r2SCAN+rVV10 predicts that a single Ir adatom on Si(111), with one H on each top Si atom (including any reaction with the surface) (remark: this method missed its lab check; it reacts with the surface, and a lower structure may well be missing) has an Eb = E_slab + E_atom − E_slab+atom of 5.18 eV.
transition-state theory on optB88-vdW//r2SCAN+rVV10 predicts that the reaction Hf(NMe2)4 → HfC8H24N4(H)* (in which the surface's O-H bond parts, with what it took from the surface in brackets; Hf(NMe2)4 = tetrakis(dimethylamido)hafnium) on amorphous HfO2 film surface with an areal OH density of 6.7/nm² (10 Pa gas pressure, 1.19 nm² cell) (remark: r2SCAN+rVV10 missed its lab check on sticking probabilities; from a constrained structure, not a true saddle; includes a rearrangement of the surface; one patch of a glass that a learned potential made; the product can fall back, so it assumes a further step that takes 1 s; with estimated vibrations) has a log10 of the net rate per site in s⁻¹ at 150 °C, for this reaction in the absence of competing ones of 4.1, a log10 of the net rate per site in s⁻¹ at 250 °C, for this reaction in the absence of competing ones of 4.1, a log10 of the net rate per site in s⁻¹ at 350 °C, for this reaction in the absence of competing ones of 1.2 and a log10 of the net rate per site in s⁻¹ at 450 °C, for this reaction in the absence of competing ones of -1.8.
LAK ΔSCF on r2SCAN geometries predicts that a Ga atom (neighbours O at 1.88, 1.90, 1.92, 2.06 and 2.19 Å; nearest metal In at 2.95 Å; 3.43 Å from the defect) at an O vacancy (charge +2; the missing O was bonded to 2 In and 2 Ga; nearest metals Ga at 2.0 Å, Ga at 2.3 Å, In at 2.5 Å, In at 2.5 Å and Ga at 3.0 Å) in amorphous InGaZnO4 generated with a cooling rate of 3 K/ps (remark: not checked against measurements; a learned potential made the glass; without the cell's charged background, about 0.2 eV higher per unit of positive charge) has a Ga 2p XPS binding energy shift vs. the mean over Ga atoms in the defect-free film of 0.70 eV.
r²SCAN gives the recoil ejection of O from the surface of bare α-quartz SiO2(0001), closed by siloxane bridges (kick 25° from the outward normal at a random open azimuth to the O atom, which has 2 O-Si bonds to the surface and is outermost, 1.44 nm² cell at 0 K) (remark: not checked against measurements) a neutral O removal energy at frozen geometry of 9.03 eV.
rev-vdW-DF2 predicts that splitting of CH3C(C)CHC(CH3)CO* into co-products CH3C(C)CHCCH3* and CO* on the (0001) face of ruthenium (remark: this method missed its lab check) has a barrier height from the adsorbed reactant to the transition state of 1.04 eV.
ωB97M-V/SMD//B3LYP-D4 with 12 explicit outer waters gives the aqueous half-reaction [Ru(H2PO4)(H2O)5]²⁺ + e⁻ ⇌ [Ru(H2PO4)(H2O)5]⁺ (ligand, in any protonation state: phosphate) (remark: the method's mean absolute error on like measurements is 0.19 V) a standard electrode potential relative to the standard hydrogen electrode (SHE) of 0.06 V.
RPBE//r2SCAN+rVV10 predicts that the etch reaction AlF3(s) + 2 Hhfac(g) → AlF(hfac)2(g) + 2 HF(g) of bulk solid phase of AlF3 (R-3c) (remark: only r2SCAN+rVV10 has a lab check's verdict) has an overall reaction energy, normalized per atom removed of 1.35 eV.
harmonic transition-state theory on r2SCAN+rVV10//rev-vdW-DF2 predicts that the reaction Mo(C6H6)(CO)3* → Mo(cyclo[CCHCHCHCHCH])(CO)3* + H* on Mo(110) precovered with 11.4 O per nm² (slab cell with a surface area of 1.75 nm²) (remark: the same calculation in rev-vdW-DF2 missed its lab check on clean surfaces' barriers; the layer has a lower arrangement that the search missed; the layer rearranges into a higher form than its reference, and a lower one may exist) has a log10 kb (s⁻¹ per site, unit coverages) at 300 °C of 0.7 and a decadic logarithm of the reactive sticking coefficient at 300 °C in the absence of blocking by the layer of -2.5.
rev-vdW-DF2 predicts that BHOC(CF3)(CHC(CF3)(O)) adsorbed on the Rh(211) surface (remark: some starts fell apart, so it may be short-lived) has a q_ads (Bader) of -0.73 e, an adsorbate-induced work function change, one adsorbate per 1.78 nm² of 0.45 eV and a harmonic ν_max of the adsorbate of 3041 cm⁻¹.
ωB97M-V/SMD//B3LYP-D4 predicts that the aqueous cleavage of the Si-N bond of Si(NH2)3-NH2 (a cluster model of silicon nitride) by HF with acetic acid (3 further explicit waters, etchant at 1 mol/L, its parts already together, associative path) (remark: this method missed its lab check; the change with temperature is unreliable; ωB97M-V's Si-N barriers are far below those from measured etch rates) has a Gibbs free energy barrier at 80 °C (largest rise from the reactants or any preceding minimum, including off-path minima) of 41.2 kJ/mol and a decadic logarithm of the Eyring–Polanyi rate per bond in s⁻¹ at 80 °C with the pre-formed etchant complex at 1 mol dm⁻³ of 6.8.
B2GP-PLYP-D3(BJ)//ωB97X-D3(BJ) predicts that the Br⁻ + PBr2⁺ ion-pair channel of gas-phase PBr3 under electron impact (remark: not checked against measurements) has a reaction threshold energy from thermochemistry at 0 K of 7.69 eV.
optB88-vdW//r2SCAN+rVV10 predicts that the reaction [C3H4F3S]* + MoCl5 → Cl* + [C3H4F3S]MoCl4 at a full inhibitor layer of CF3C2H4SH (bound by CF3C2H4SH + OH* → C3H4SF3* + H2O; 2.7 per nm²), less one molecule per cell, on amorphous Al2O3 film surface with an areal OH density of 7.2/nm² (in-plane cell area 1.11 nm²) (remark: not checked against measurements; one patch of a glass that a learned potential made; the slab has a lower form) has a ΔE, separated reactants → separated products of -0.45 eV.
HSE predicts that interstitial Mn in ferroelectric orthorhombic zirconia (remark: a lower state may be missing; less sure for a partly filled d or f shell; a charge may not be stable; the host's gap may be too narrow; this method missed its lab check) has an ε(0/+1) − Ev of 4.37 eV, an Ec − ε(0/+1) of 1.16 eV, an ε(-1/0) − Ev of 4.48 eV and an Ec − ε(-1/0) of 1.05 eV.
PBE0-D3(BJ)//ωB97X-D3(BJ) predicts that the gas-phase dissociation GeMe3(StBu) → GeMe2(StBu) + CH3 (remark: not checked against measurements) has a D_0 of 3.18 eV.
r2SCAN on HSE06 geometries predicts that an Al atom occupying a Si lattice site in tetragonal hafnium silicate (I4_1/amd) (charge +1, spin 1, about C2 symmetry, nucleus: O with 1 Al at 1.79 Å and 2 Hf at 2.19 to 2.36 Å, with the most spin, mean of 2 alike) (remark: a lower, rearranged state exists; in a test radical the isotropic part was over 25% off the all-electron value) has a ¹⁷O hyperfine coupling (Axx + Ayy + Azz)/3 of -40.7 MHz and an anisotropic ¹⁷O hyperfine coupling constant b (A∥ = a + 2b) of -50.7 MHz.
rev-vdW-DF2//r2SCAN+rVV10 predicts that the reaction B(C2H5)3(g) → B(C2H5)2* + C2H5* (dissociative adsorption; B(C2H5)2 goes to the N atom and C2H5 to the Ga atom) at two top atoms that surface each other across a trough (bare Ga and bare N) on clean GaN(10-10) surface (in-plane supercell area 1.32 nm²) (remark: not checked against measurements) has a precursor-state adsorption energy before reaction (negative = bound) of -1.42 eV and a reaction energy ΔE, separated reactants → product of -1.62 eV.
HSE06-D3(BJ)//r2SCAN+rVV10 gives the reaction Sn* + 4 F* + 4 CH4(g) → Sn vacancy + Sn(CH3)4(g) + 4 HF(g) at a top Sn atom (originally bonded to 5 O and 1 F) on rutile-structured SnO2(110) after surface fluorination to 9.3 F/nm² (1.29 nm² slab cell) (remark: r2SCAN+rVV10 missed its lab check on which materials etch; sensitive to the slab's thickness; the last uptake includes an O atom's return to its site) an overall reaction energy, normalized per atom removed of 8.44 eV.
optB88-vdW//rev-vdW-DF2 predicts that the reaction 2 TaCl5(g) + 11 Al(CH3)3(g) → Ta2Al(s) + 10 Al(CH3)2Cl(g) + 13 CH3(g) (remark: this method missed its lab check, putting depositions too far uphill) has a ZPE-uncorrected reaction energy (electronic energies only) of 18.50 eV, a free energy of reaction, ΔGr, at 200 °C and a partial pressure of 1 bar for each gas of 10.65 eV, a free energy of reaction, ΔGr, at 300 °C and a partial pressure of 1 bar for each gas of 9.24 eV and a free energy of reaction, ΔGr, at 400 °C and a partial pressure of 1 bar for each gas of 7.85 eV.
LC-ωPBE-D3(BJ)/SMD//B3LYP-D4 with no outer waters gives the complex formation step C2H3N3 + [Fe(H2O)6]³⁺ ⇌ [Fe(C2H3N3)(H2O)5]³⁺ + H2O in aqueous medium (ligand, in any protonation state: 1,2,3-triazole) (remark: the same calculation in ωB97M-V/SMD missed its lab check; the method's mean absolute error on like measurements is 8.8 log units) a common logarithm of the equilibrium binding constant at 25 °C of 2.5.
transition-state theory on optB88-vdW//r2SCAN+rVV10 predicts that the reaction Mo(NMe2)4 → Mo(NMe2)3* + NMe2* (Mo(NMe2)4 = tetrakis(dimethylamido)molybdenum) at a full inhibitor layer of aniline (bound by aniline → C6H6N* + ½ H2; 2.0 per nm²), less one molecule per cell, on bare W(110) surface (10 Pa gas pressure, 1.48 nm² cell) (remark: not checked against measurements; with estimated vibrations) has a log10 of the net rate per site in s⁻¹ at 150 °C, for this reaction in the absence of competing ones of 4.2, a log10 of the net rate per site in s⁻¹ at 250 °C, for this reaction in the absence of competing ones of 4.1 and a log10 of the net rate per site in s⁻¹ at 350 °C, for this reaction in the absence of competing ones of 4.1.
LC-ωPBE-D3(BJ)/SMD//B3LYP-D4 gives the aqueous cleavage of the Sn-O bond of Sn(CH3)(OH)2-OSn(OH)2CH3 (a cluster model of a tin-oxo resist) by HCl (3 further explicit waters, etchant at 1 mol/L, its parts already together, a path on which the metal first binds the new group) (remark: this method missed its lab check; the metal has fewer neighbors than in many solids, so may react far more easily than its film; the metal may hold too few waters; ωB97M-V's barriers on metals are below measured ones; forms with a further bridge, which can be much lower, were left out) a ΔG‡(25 °C, largest rise from reactants or any earlier minimum) of 27.9 kJ/mol and a decadic logarithm of the Eyring–Polanyi rate per bond in s⁻¹ at 25 °C with the pre-formed etchant complex at 1 mol dm⁻³ of 7.9.
r2SCAN-D4//PBE0-D3(BJ) gives the gas-phase reaction Zr(NMe2)3(OMe) → Zr(NMe2)2(OMe) + NMe2 (remark: not checked against measurements) a bond dissociation enthalpy at 298 K of 337.7 kJ/mol.
LAK on r2SCAN geometries predicts that an O atom (bonded to 1 In and 3 Zn; 3.53 Å from the defect) at an O vacancy holding two H (charge +2; as one H on metal and a hydroxyl; the missing O was bonded to 2 In and 2 Zn; nearest metals Zn at 1.8 Å, Zn at 2.3 Å, In at 2.5 Å, In at 2.6 Å and Zn at 2.8 Å) in amorphous In-Zn oxide (In:Zn = 1:3) (remark: such values missed their lab check; a learned potential made the glass) has a C_Q (e²qQ/h) of ¹⁷O of -2.39 MHz.
r2SCAN-D4//ωB97X-D3(BJ) gives gaseous InCl2(dmp) (name: dichloro(3-dimethylaminopropyl)indium) (remark: not checked against measurements) an ionization energy without geometry relaxation of 8.77 eV, an IP_ad of 8.11 eV, an adiabatic electron affinity of 0.79 eV and an anion vertical detachment energy of 2.23 eV.